Calculations on Ag4BrClI2 (I4mm) with PBE+D3(BJ) (remark: doubtful: the cell and its end members may not have kept one structure) yield an energy of mixing from Ag2ClI and Ag2BrI in the P4mm structure of 3.651 meV/atom.